DFT results

Within DFT (PBEsol), ScSb (scandium antimonide) (P6₃/mmc, no. 194) is found to have a C13 of 54.15 GPa, a C33 of 132.8 GPa, a C44 of 65.31 GPa, a Poisson's ratio (Voigt–Reuss–Hill average) of 0.265, a longitudinal sound speed in the polycrystalline material of 4.749 km/s and a polycrystalline shear wave velocity of 2.687 km/s.
Within DFT (PBEsol), Ag3TaSSe3 (R3m) is found to have a C13 of 21.20 GPa, a C33 of 40.76 GPa, a C44 of 17.68 GPa, a Poisson's ratio (Voigt–Reuss–Hill average) of 0.294, a longitudinal sound speed in the polycrystalline material of 2.738 km/s and a polycrystalline shear wave velocity of 1.479 km/s.
KMgIrCl₆ (P312, no. 149) was studied in DFT (PBEsol), where its C13 equals 13.11 GPa, its C33 equals 21.13 GPa, its C44 equals 7.86 GPa, its median ħω of optical transitions equals 8.656 eV, its Poisson's ratio (Voigt–Reuss–Hill average) equals 0.299 and its longitudinal sound speed in the polycrystalline material equals 3.167 km/s.
Within r2SCAN+D3(BJ), EuRuAs (P4/nmm, no. 129) is found to have a C13 of 45.95 GPa, a C33 of 86.20 GPa, a C44 of 43.68 GPa, a largest atomic spin magnetic moment of 7.019 Bohr magnetons, a Poisson's ratio (Voigt–Reuss–Hill average) of 0.226 and a longitudinal sound speed in the polycrystalline material of 4.078 km/s.
CuLi2IrH6 (P-3m1) was studied in DFT (PBEsol), where its C13 equals 0.67 GPa, its C33 equals 230.0 GPa, its C44 equals 0.83 GPa and its Poisson's ratio (Voigt–Reuss–Hill average) equals 0.327.
HfVS₂Se₂ (P3̄m1, no. 164) (at the lattice parameters of HfTaS₂Se₂) was studied in rVV10, where its C13 equals 7.94 GPa, its C33 equals 31.92 GPa, its C44 equals 8.83 GPa, its largest atomic spin magnetic moment equals 1.204 Bohr magnetons and its Poisson's ratio (Voigt–Reuss–Hill average) equals 0.240.
TaIrNi2 (P4/mmm) was studied in r2SCAN meta-GGA, where its C13 equals 194.2 GPa, its C33 equals 376.7 GPa, its C44 equals 162.0 GPa, its Poisson's ratio (Voigt–Reuss–Hill average) equals 0.294, its longitudinal sound speed in the polycrystalline material equals 5.350 km/s and its polycrystalline shear wave velocity equals 2.890 km/s.
HfPt2S6 (P-31m) was studied in r2SCAN+D3(BJ), where its C13 equals 17.09 GPa, its C33 equals 30.69 GPa, its C44 equals 3.65 GPa and its Poisson's ratio (Voigt–Reuss–Hill average) equals 0.326.
MgAg2ZrSe4 (I-4) (on the lattice of MgAg2TiSe4) was studied in HSE12s, where its C13 equals 54.97 GPa, its C33 equals 62.39 GPa, its C44 equals 10.31 GPa, its Poisson's ratio (Voigt–Reuss–Hill average) equals 0.433, its longitudinal sound speed in the polycrystalline material equals 3.691 km/s and its polycrystalline shear wave velocity equals 1.266 km/s.
Within HSE06 hybrid DFT, TaMoC2 (P-6m2) is found to have a C13 of 147.8 GPa, a C33 of 901.9 GPa, a C44 of 176.6 GPa, a Poisson's ratio (Voigt–Reuss–Hill average) of 0.255, a longitudinal sound speed in the polycrystalline material of 7.309 km/s and a polycrystalline shear wave velocity of 4.192 km/s.
MoCo₃Si₂ (P4/mmm, no. 123) (at the lattice parameters of MoRu₃Si₂) was studied in r2SCAN meta-GGA, where its C13 equals 71.92 GPa, its C33 equals 186.6 GPa, its C44 equals 43.38 GPa, its largest atomic spin magnetic moment equals 1.092 Bohr magnetons, its Poisson's ratio (Voigt–Reuss–Hill average) equals 0.299 and its longitudinal sound speed in the polycrystalline material equals 4.950 km/s.
Rb₂MgF₂I₂ (I4/mmm, no. 139) was studied in r2SCAN meta-GGA, where its C13 equals 7.74 GPa, its C33 equals 24.01 GPa, its C44 equals 8.60 GPa and its Poisson's ratio (Voigt–Reuss–Hill average) equals 0.297.
MgCuP (P4/nmm, no. 129) was studied in r2SCAN meta-GGA, where its C13 equals 74.72 GPa, its C33 equals 171.1 GPa, its C44 equals 65.90 GPa, its Poisson's ratio (Voigt–Reuss–Hill average) equals 0.287, its longitudinal sound speed in the polycrystalline material equals 6.143 km/s and its polycrystalline shear wave velocity equals 3.357 km/s.
ScSeF (P6₃mc, no. 186) was studied in DFT (PBEsol), where its C13 equals 55.73 GPa, its C33 equals 138.4 GPa, its C44 equals 34.91 GPa, its Poisson's ratio (Voigt–Reuss–Hill average) equals 0.305, its longitudinal sound speed in the polycrystalline material equals 5.407 km/s and its polycrystalline shear wave velocity equals 2.865 km/s.
Within r2SCAN meta-GGA, Sc3Mn2Ag (P4/mmm) (remark: doubtful: it relaxed to a cell whose proportions differ from the given one's by over 8%) is found to have a C13 of 56.14 GPa, a C33 of 95.67 GPa, a C44 of 43.52 GPa, a largest atomic spin magnetic moment of 3.950 Bohr magnetons, a Poisson's ratio (Voigt–Reuss–Hill average) of 0.303 and a longitudinal sound speed in the polycrystalline material of 4.669 km/s.
WC-type tantalum monocarbide (P6̄m2, no. 187) was studied in DFT (PBEsol), where its C13 equals 147.8 GPa, its C33 equals 787.1 GPa, its C44 equals 86.81 GPa, its Poisson's ratio (Voigt–Reuss–Hill average) equals 0.295, its longitudinal sound speed in the polycrystalline material equals 5.978 km/s and its polycrystalline shear wave velocity equals 3.222 km/s. As measured, TaC (Fm-3m) has a Poisson's ratio of 0.24 (298 K).
Within r2SCAN meta-GGA, GaCu₂Ag (P4/mmm, no. 123) (at the lattice parameters of AuCu₂Ag) is found to have a C13 of 95.62 GPa, a C33 of 101.8 GPa, a C44 of 58.54 GPa, a Poisson's ratio (Voigt–Reuss–Hill average) of 0.385, a longitudinal sound speed in the polycrystalline material of 3.863 km/s and a polycrystalline shear wave velocity of 1.672 km/s.
Within DFT (PBEsol), Li₂NbVSe₄ (P6̄m2, no. 187) is found to have a C13 of 37.10 GPa, a C33 of 109.8 GPa, a C44 of 46.69 GPa, a Poisson's ratio (Voigt–Reuss–Hill average) of 0.215, a longitudinal sound speed in the polycrystalline material of 4.918 km/s and a polycrystalline shear wave velocity of 2.964 km/s.
CoPdS₂ (P6̄m2, no. 187) was studied in r2SCAN meta-GGA, where its C13 equals 69.22 GPa, its C33 equals 424.3 GPa, its C44 equals 28.09 GPa, its Poisson's ratio (Voigt–Reuss–Hill average) equals 0.333, its longitudinal sound speed in the polycrystalline material equals 5.412 km/s and its polycrystalline shear wave velocity equals 2.711 km/s.
Ta4OsFe3 (P4/mmm) was studied in DFT (PBEsol), where its C13 equals 203.4 GPa, its C33 equals 357.1 GPa, its C44 equals 86.19 GPa, its largest atomic spin magnetic moment equals 1.420 Bohr magnetons, its Poisson's ratio (Voigt–Reuss–Hill average) equals 0.352 and its longitudinal sound speed in the polycrystalline material equals 4.837 km/s.
Within vdW-DF, Au₃Ag (I4/mmm, no. 139) is found to have a C13 of 96.03 GPa, a C33 of 120.0 GPa, a C44 of 36.04 GPa, a Poisson's ratio (Voigt–Reuss–Hill average) of 0.398, a longitudinal sound speed in the polycrystalline material of 2.987 km/s and a polycrystalline shear wave velocity of 1.232 km/s.
Within DFT (PBEsol), RbNa₂Ag₃P₂ (R3̄m, no. 166) is found to have a C13 of 22.72 GPa, a C33 of 59.70 GPa, a C44 of 20.64 GPa, a Poisson's ratio (Voigt–Reuss–Hill average) of 0.290, a longitudinal sound speed in the polycrystalline material of 3.515 km/s and a polycrystalline shear wave velocity of 1.911 km/s.
Within DFT (PBEsol), TiNiGe (P6̄m2, no. 187) (at the lattice parameters of TiIrGe) is found to have a C13 of 57.79 GPa, a C33 of 196.9 GPa, a C44 of 57.30 GPa, a Poisson's ratio (Voigt–Reuss–Hill average) of 0.261, a longitudinal sound speed in the polycrystalline material of 5.300 km/s and a polycrystalline shear wave velocity of 3.015 km/s.
COS (carbon oxysulfide) (R3m, no. 160) was studied in DFT-LDA, where its C13 equals 2.44 GPa, its C33 equals 54.51 GPa, its C44 equals 3.63 GPa and its Poisson's ratio (Voigt–Reuss–Hill average) equals 0.293.
Within DFT (PBEsol), Lu2O (P-3m1) is found to have a C13 of 67.89 GPa, a C33 of 164.8 GPa, a C44 of 46.16 GPa, a Poisson's ratio (Voigt–Reuss–Hill average) of 0.273, a longitudinal sound speed in the polycrystalline material of 3.875 km/s and a polycrystalline shear wave velocity of 2.165 km/s.
Hf₂MoIn (P4/mmm, no. 123) was studied in DFT (PBEsol), where its C13 equals 106.0 GPa, its C33 equals 157.3 GPa, its C44 equals 69.64 GPa, its Poisson's ratio (Voigt–Reuss–Hill average) equals 0.309, its longitudinal sound speed in the polycrystalline material equals 4.201 km/s and its polycrystalline shear wave velocity equals 2.208 km/s.
AuRhS₂ (P6₃/mmc, no. 194) was studied in DFT (PBEsol), where its C13 equals 101.5 GPa, its C33 equals 329.0 GPa, its C44 equals 18.41 GPa, its Poisson's ratio (Voigt–Reuss–Hill average) equals 0.372, its longitudinal sound speed in the polycrystalline material equals 4.479 km/s and its polycrystalline shear wave velocity equals 2.023 km/s.
Within DFT (PBEsol), Li2InAsI6 (R-3) is found to have a C13 of 7.53 GPa, a C33 of 16.03 GPa, a C44 of 8.14 GPa, a Poisson's ratio (Voigt–Reuss–Hill average) of 0.243, a longitudinal sound speed in the polycrystalline material of 2.316 km/s and a polycrystalline shear wave velocity of 1.350 km/s.
Within DFT (PBEsol), Y₃CoAg₂ (P4/mmm, no. 123) is found to have a C13 of 64.86 GPa, a C33 of 115.9 GPa, a C44 of 34.85 GPa, a largest atomic spin magnetic moment of 0.865 Bohr magnetons, a Poisson's ratio (Voigt–Reuss–Hill average) of 0.323 and a longitudinal sound speed in the polycrystalline material of 4.164 km/s.
Gd₃Ag₃Si₂Ge (P6̄2m, no. 189) was studied in DFT (PBEsol), where its C13 equals 71.88 GPa, its C33 equals 156.6 GPa, its C44 equals 71.22 GPa, its largest atomic spin magnetic moment equals 6.955 Bohr magnetons, its Poisson's ratio (Voigt–Reuss–Hill average) equals 0.259 and its longitudinal sound speed in the polycrystalline material equals 4.403 km/s.
Within DFT-LDA, Fe₂PtB₂ (P4/mbm, no. 127) is found to have a C13 of 244.8 GPa, a C33 of 333.5 GPa, a C44 of 154.6 GPa, a largest atomic spin magnetic moment of 1.518 Bohr magnetons, a magnetocrystalline anisotropy K per atom (K > 0 for an easy axis) of -0.158 meV atom⁻¹ and a magneto-crystalline anisotropy energy (MAE) per volume (positive values favour an easy axis) of -2.729 MJ/m³.
Pb₂BO₃Br (P321, no. 150) was studied in r2SCAN meta-GGA, where its C13 equals 15.69 GPa, its C33 equals 37.72 GPa, its C44 equals 13.47 GPa, its Poisson's ratio (Voigt–Reuss–Hill average) equals 0.303, its longitudinal sound speed in the polycrystalline material equals 2.921 km/s and its polycrystalline shear wave velocity equals 1.554 km/s.